Calculated properties

Nb$_3$Si$_2$ [P4/mbm]
functional: MACE-MPA-0 (machine-learned potential)
volume: 16 Å³ per atom

Pb$_2$CSn [Ama2], biaxial ε$_∥$ = +0.5%, (001) plane
functional: PET-OMAD-S (machine-learned potential)
volume: 26 Å³ per atom

In$_2$BiScO$_6$ [P$\bar{6}$m2]
functional: HSE06 hybrid DFT
volume: 14 Å³ per atom

SnSi$_8$C [R3m], uniaxial strain ∥ [11$\bar{2}$0]: -1.6%
functional: HSE06 hybrid DFT
volume: 19 Å³ per atom